First-principles data

Crystal; Symmetry; Case; Functional; Remark; Result
am-InGaZnO4; -; "O atom (neighbours Ga at 1.86 Å (which has 3 O), Zn at 1.93 Å (4 O), In at 2.07 Å (6 O); 3.41 Å from the defect) at an O vacancy holding one H (charge 0; as H on metal; the missing O was bonded to 1 In, 1 Ga and 1 Zn; nearest metals Ga at 1.9 Å, Zn at 1.9 Å, In at 2.5 Å, Ga at 2.6 Å and In at 2.9 Å)"; r2SCAN; "a learned potential made the glass; it may ionize in a larger cell; this form is never the stable one in HSE06"; "Ns↑ − Ns↓ in the atom's PAW sphere 0.003 electrons; p contribution to the atom's net spin in its projector augmented-wave (PAW) sphere 0.063 electrons"
ZrO2:Be (Pca2₁, 3.12% cation-site substitution, 1.56% of O sites vacant for charge balance); -; (111) film biaxially strained by +2%, one Zr31BeO63 SQS, P reversal in 32 f.u., lowest path found, path unconstrained; r2SCAN+rVV10; -; "VTS per cation 34.58 Å^3; calculated energy band gap (at the transition state) 4.2 eV"
Si(100)-2×1 slab with the dangling bond of every dimer atom saturated by one H; -; reaction Si-H* + LaCp3 → Si-La(C5H5)2* + CpH (ligand exchange on a hydrogen-ended surface), simulation box cross-sectional area: 1.18 nm2; transition-state theory on HSE06-D3(BJ)//r2SCAN+rVV10; "not checked against measurements; the products lie above the transition state"; "log10(k/s⁻¹) from the adsorbed state at 100 °C -4.1; log10(k/s⁻¹) from the adsorbed state at 200 °C -1.0; log10(k/s⁻¹) from the adsorbed state at 300 °C 1.1; log10(k/s⁻¹) from the adsorbed state at 400 °C 2.6"
clean TiN(100) slab; -; "surface Ti atom (bonded to 5 N, and to Se of the adsorbate; 0.1 Å below the adsorbate-free surface's top heavy atom) beside intact adsorbed H2Se, surface coverage 0.86 nm⁻²"; r2SCAN ΔSCF on r2SCAN+rVV10 geometries; "its lab check passed, but had no case like this; its calibration, in a metal, may not carry over"; EB(Ti 2p3/2) (EF = 0, calibrated to one experimental line) 454.79 eV
zircon-type O4SiZr; -; complex formed by substitutional Al on the Si site and substitutional N on the O site, defect charge +3, C1 point symmetry; PBEsol at r2SCAN's lattice; -; bond length r(N–O) in the defect centre 1.171 Å
AlSc; Pm-3m, #221; Sn diffusing by the vacancy mechanism, initial configuration Sn on Sc site plus V(Sc), ground-state pair has Sn shifted to the Al site; r2SCAN; "not checked against measurements; may not be converged with the cell's size; the host rearranges differently round the pair and the lone vacancy"; solute–vacancy binding energy (positive = attractive) 0.66 eV
amorphous indium zinc oxide with an atomic In:Zn ratio of 1:5; -; "Zn atom (neighbours O at 1.93, 1.95 and 2.02 Å; H at 1.75 Å; nearest metal Zn at 2.67 Å; 1.75 Å from the defect) at an O vacancy with one H 3.3 Å away (charge 0; as H on metal; the missing O was bonded to 4 Zn; the metals nearest to the vacant site are In at 1.8 Å, Zn at 2.0 Å, Zn at 2.1 Å, In at 2.5 Å and Zn at 3.4 Å)"; r2SCAN; "a learned potential made the glass; it may ionize in a larger cell; this form is never the stable one in HSE06"; "Ns↑ − Ns↓ in the atom's PAW sphere -0.002 electrons; p contribution to the atom's net spin in its projector augmented-wave (PAW) sphere 0.002 electrons; spin-up minus spin-down d occupation in the atom's PAW sphere 0.006 electrons"
ordered Mg0.5Zn0.5Se; P-4m2, #115; substitutional As on the Se site, alloy with ordered site occupancies; HSE06; "a further charge may be stable; not checked against measurements"; lowest stable charge state -1 e
sinoite (N2OSi2); -; substitutional vanadium on the Si site, charge -1, spin 1, about C1 symmetry, nucleus: Si with 1 O at 1.64 Å and 3 N at 1.67 to 1.74 Å, 3.2 Å from the atom with the most spin; PBEsol on HSE06 geometries; -; Voronoi spin population of the atom 0.012 electrons
potassium- and Ta-codoped perovskite CaTiO3 (2 K for Ca, 2 Ta for Ti, 8 f.u.); -; SQS (one configuration), zero-stress relaxation, space group Cc; DD-PBE0 on r2SCAN+rVV10 geometries; not checked against measurements; calculated energy band gap 4.0 eV
the aqueous cleavage of the Si-O bond of SiF-O at a corner of the cube Si8O12, whose other corners bear H (a cluster model of SiO2) by H3PO4; -; 3 further explicit waters, etchant at 1 mol/L, associative path; PBE0-D3(BJ)/SMD//B3LYP-D4; "this method missed its lab check; the change with temperature is unreliable"; "log10 of the pseudo-first-order Eyring rate constant per bond in s⁻¹ at 80 °C and 1 mol/L etchant 1.1; log10 of the pseudo-first-order Eyring rate constant per bond in s⁻¹ at 160 °C and 1 mol/L etchant 1.1"
rutile TiO2; P42/mnm; vanadium (V, which isn't a vacancy) on Ti's site, net spin 1 μB at charge 0 and 2 μB at charge -1; DD-r2SCAN; depends on the cell's size; "ΔQ (0/-1) 3.34 amu^½ Å; largest shift in atomic position between the relaxed 0 and -1 charge states 0.19 Å"
the reaction Ru(cymene)(chd)* → Ru(cymene)* + chd* on Ru(0001) precovered with 7.5 O per nm²; -; 1.59 nm² cell, chd: 1,3-cyclohexadiene, cymene: p-cymene; r2SCAN+rVV10//rev-vdW-DF2; "the same calculation in rev-vdW-DF2 missed its lab check on clean surfaces' barriers; the path may rise further; only an estimate, as no saddle converged"; transition-state energy referenced to the vapour-phase reactant -0.60 eV
amorphous indium zinc oxide with an atomic In:Zn ratio of 1:3; -; "O atom (neighbours Zn at 1.90 Å (which has 3 O), Zn at 1.95 Å (4 O), Zn at 2.02 Å (4 O), Zn at 2.16 Å (5 O); 2.62 Å from the defect) at an O vacancy holding one H (charge -1; as H on metal; the missing O was bonded to 2 In and 1 Zn; nearest metals Zn at 1.9 Å, In at 2.1 Å, In at 2.2 Å, Zn at 2.6 Å and Zn at 2.9 Å)"; r2SCAN; "such values missed their lab check; a learned potential made the glass; it may ionize in a larger cell; metals trap two of the electrons, and in HSE06 such forms are almost never as stable as charge +1"; "¹⁷O quadrupole coupling constant (C_Q) 2.72 MHz; EFG asymmetry parameter η 0.38"
amorphous indium zinc oxide with an atomic In:Zn ratio of 2:1; -; "O atom (bonded to 3 In; 3.37 Å from the defect) at an O vacancy (charge 0; the missing O was bonded to 3 In; nearest metals In at 1.7 Å, In at 2.3 Å, In at 2.5 Å, In at 3.0 Å and In at 3.2 Å)"; HSE06 on r2SCAN geometries; "such values missed their lab check; a learned potential made the glass; the structure isn't a minimum in HSE06"; ¹⁷O quadrupole coupling constant (C_Q) 5.82 MHz
zinc-blende InP; F-43m, #216; complex formed by substitutional S on the P site and an In vacancy, global-minimum configuration found for each charge state; r2SCAN; the spin is unsure; "lowest eigenvalue of the elastic dipole tensor in charge state 0 (positive for lattice expansion) -7.9 eV; intermediate eigenvalue of the elastic dipole tensor in charge state 0 (positive for lattice expansion) -7.9 eV; largest principal value of the elastic dipole tensor in charge state 0 (positive for lattice expansion) -1.0 eV"